Simulation summary

Q: What does HSE06@PBE give for indium gallium aluminum nitride (InGaAl2N4) [P3m1] (-1% uniaxial strain parallel to [1-100])?
A: The calculated smallest direct gap is 2.365 eV.

Task: estimate the LDA result for GeSi7 [Amm2] (under 1.5 GPa pressure).
Answer: calculated smallest direct gap 0.565 eV

Q: What does PBEsol give for 4H-SiC?
A: The calculated smallest direct gap is 3.235 eV.
In experiments on SiC (cubic, F-43m), the smallest direct gap is 6.0 eV (300 K).

Q: What does HSE06@PBE give for A-type Y2O3 [P-3m1] (+4.5% shear strain between [11-20] and [0001])?
A: The calculated smallest direct gap is 6.295 eV.
In the lab, unstrained Y2O3 (Ia-3) shows a band gap of 5.6 eV (approximate value).